Computed values

## Cs1 K2 O4 Sb1 [I4̄]
LDA results
calculated band gap: 2.47 eV

## MoSi2-type Ti2Pd [I4/mmm], -4.5% biaxial strain in the (100) plane
HSE results
calculated band gap: 0.00 eV